AlCl3 adsorbate on a dried a-SiO2 slab with strained, exposed Si and 1.4 free OH groups/nm², intact molecule, surface coverage 0.69 nm^-2
functional: CCSD(T)-corrected RPA+rSE//r2SCAN+rVV10
remark: not checked against measurements; one small patch, and a learned potential made the glass; counts from the monomer, though the vapour can be largely dimers; the surface is metastable, as it has a lower form; at best metastable, as a reacted form is lower in r2SCAN+rVV10
ΔE_ads (negative means binding): -1.52 eV

atomic H adsorbed on fluorinated α-Al2O3(1-102), with 8.2 terminal F and 8.2 bridging F per nm², surface concentration 0.82E14 cm-2
functional: RPBE-D3//r2SCAN+rVV10
remark: not checked against measurements; the surface is metastable, as it has a lower form
ΔE_ads (negative means binding): -0.05 eV
adsorption energy referenced to half a gas-phase H2 molecule: 2.24 eV

adsorbed TaF5 on unpassivated Si(100) with a p(2×2) buckled-dimer reconstruction, intact molecule, surface coverage 0.85 nm^-2
functional: r2SCAN+rVV10
remark: this method missed its lab check; partly dissociated, with a bond stretched by over 18%; counts from the monomer, though the vapour can be largely dimers
ΔE_ads (negative means binding): -1.80 eV

Ru(EtCp)(dmpd) adsorbed on Ru(0001) precovered with 0.6 (EtCp) per nm², 1.59 nm² cell, dmpd: 2,4-dimethylpentadienyl
functional: RPBE//rev-vdW-DF2
remark: the same calculation in rev-vdW-DF2 missed its lab check on clean surfaces
binding energy to the surface (negative if bound): 0.65 eV
change in adsorption energy relative to the clean surface (positive = weaker binding): 0.03 eV

bare m-HfO2(-111) with adsorbed N2O, intact molecule, surface coverage 0.76 nm^-2
functional: ωB97M-V//r2SCAN+rVV10
ΔE_ads (negative means binding): -0.64 eV

Mo(CO)6 adsorbed on Mo(110) precovered with 11.4 O per nm², 1.75 nm² cell
functional: RPBE//rev-vdW-DF2
remark: the same calculation in rev-vdW-DF2 missed its lab check on clean surfaces; the layer rearranges into a higher form than its reference, and a lower one may exist; the layer has a lower arrangement that the search missed
binding energy to the surface (negative if bound): 1.69 eV
change in adsorption energy relative to the clean surface (positive = weaker binding): 3.74 eV